PBEsol (partly with r2SCAN force constants) + T-matrix and Boltzmann transport predicts that S on C's site in 4H-SiC (space group P63mc) (4H polytype, hexagonal (h) C site, charge +2, no free-carrier scattering, averaged over directions) (remark: the same calculation in r2SCAN missed its lab check on dopants that give free carriers; the defect's scattering is probably a little low) has a lattice contribution to the thermal conductivity at 300 K with 1 × 10¹⁷ defects per cm³ of 425 W/(m·K), a phonon heat conductivity for 1 × 10¹⁸ defects per cubic centimetre at 300 K of 421 W/(m·K), a κ_L at 300 K with 1 × 10¹⁹ defects/cm³ of 388 W/(m·K), a lattice thermal conductivity at 300 K for a defect concentration of 1 × 10²⁰ cm⁻³ of 271 W/(m·K) and a lattice thermal conductivity at 300 K for a defect concentration of 1 × 10²¹ cm⁻³ of 135 W/(m·K).